{"compound": "potassium iron gallium oxide (K2FeGaO4)", "space_group": "Pc", "method": "r²SCAN+U", "site magnetic moment (max.) [Bohr magnetons]": 3.78, "spontaneous magnetization [T]": 0.00, "energy of the lowest non-ferromagnetic order relative to the ferromagnetic state [meV per magnetic atom]": -7}
{"compound": "cesium tungsten chloride (CsW2Cl7)", "space_group": "P42/mmc", "method": "r²SCAN+U+rVV10", "ΔE_f [eV/atom]": -1.29}
{"compound": "potassium vanadium trioxide (KVO3)", "space_group": "Pbcm", "method": "G0W0@r²SCAN", "calculated smallest vertical QP gap minus fundamental QP gap (G₀W₀ without e–h interaction) [eV]": 0.00}
{"compound": "AgSeO4", "space_group": "C2/c", "method": "r2SCAN meta-GGA", "density [g/cm3]": 5.15, "cohesive energy per atom [eV/atom]": 3.26}
{"compound": "barium chromium sulfide (Ba2CrS4)", "space_group": "P21/m", "method": "r2SCAN meta-GGA", "density [g/cm3]": 3.93, "cohesive energy per atom [eV/atom]": 4.53}
{"compound": "magnesium cobalt oxide (Mg2Co3O8)", "space_group": "P-1", "method": "r²SCAN+U", "net spin moment [Bohr magnetons per atom]": 0.00}
{"compound": "rubidium lead trichloride (RbPbCl3)", "space_group": "Pnma", "method": "r²SCAN+rVV10", "density [g/cm3]": 4.40, "formation energy with respect to competing phases [meV per atom]": 18, "cohesive energy per atom [eV/atom]": 3.37}
{"compound": "diyttrium tritelluride (Y2Te3)", "space_group": "Cmcm", "method": "r2SCAN meta-GGA", "cell volume per atom [Å^3/atom]": 32.4}
{"compound": "Sr2CaTeO6", "space_group": "P21/c", "system": "start: r²SCAN", "method": "G0W0@r²SCAN", "G0W0-corrected r2SCAN minimum direct band gap [eV]": 6.33, "lowest direct bandgap relative to the fundamental bandgap (one-shot GW from r2SCAN) [eV]": 0.08}
{"compound": "NaLi2N3", "space_group": "Pmmm", "method": "r2SCAN meta-GGA", "ΔE_f [eV/atom]": -0.26}
{"compound": "ZnW3N6", "space_group": "P63/mmc", "method": "r2SCAN meta-GGA", "ΔE_f [eV/atom]": -0.39}
{"compound": "intermetallic Y2Ni9Ga", "space_group": "Cmmm", "method": "r2SCAN meta-GGA", "net spin moment [Bohr magnetons per atom]": 0.16}
{"compound": "thallium molybdenum selenide (Tl2MoSe4)", "space_group": "Pnma", "method": "r²SCAN+rVV10", "net spin moment [Bohr magnetons per atom]": 0.00}
{"compound": "barium hexafluoropalladate(IV) (BaPdF6)", "space_group": "R-3m", "method": "HSE06 hybrid DFT", "calculated energy gap [eV]": 4.29}
{"compound": "Sr2BN2Br", "space_group": "R-3m", "method": "r2SCAN meta-GGA", "compression modulus [GPa]": 49}
{"compound": "C14 Be2V", "space_group": "P63/mmc", "system": "spin polarisation off", "method": "r2SCAN meta-GGA", "density [g/cm3]": 3.97, "cohesive energy per atom [eV/atom]": 4.33, "density of states at the Fermi energy [per eV per atom]": 0.48, "experiment": "Be2V (P63/mmc): density = 3.8 g/cm³ (specific gravity)"}
{"compound": "Cr2Cs3H3F6", "space_group": "R3m", "method": "r²SCAN+rVV10", "cell volume per atom [Å^3/atom]": 17.8}
{"compound": "calcium chromite (CaCr2O4)", "space_group": "Fd-3m", "system": "double counting: following, kelvin: 600", "method": "PBEsol+DMFT at 600 K, paramagnetic", "E_g (DMFT, paramagnetic) [eV]": 3.0, "maximum persistent local moment μ_loc (one Cartesian component, paramagnetic DMFT) [Bohr magnetons]": 2.9, "largest instantaneous local magnetic moment along one axis from DMFT [Bohr magnetons]": 3.08}
{"compound": "Mn(HF2)2", "space_group": "I4/mcm", "method": "r²SCAN+U+rVV10", "cell volume per atom [Å^3/atom]": 9.1}
{"compound": "intermetallic Ni2RhAl3", "space_group": "P4/mmm", "method": "DFT (PBEsol)", "net spin moment [Bohr magnetons per atom]": 0.00}
{"compound": "dibarium ferrite (Ba2Fe2O5)", "space_group": "C2/c", "method": "r²SCAN+rVV10", "cell volume per atom [Å^3/atom]": 14.2}
{"compound": "VP2O7", "space_group": "P21", "method": "DFT (PBE)", "ΔE_f [eV/atom]": -2.19}
{"compound": "cesium zinc scandium sulfide (CsZnScS3)", "space_group": "Cmcm", "method": "r²SCAN+rVV10", "ΔE_f [eV/atom]": -1.70}
{"compound": "Fe2ZnGa5", "space_group": "Pnnm", "method": "r2SCAN meta-GGA", "remark": "the magnetic order is undecided", "net spin moment [Bohr magnetons per atom]": 0.12}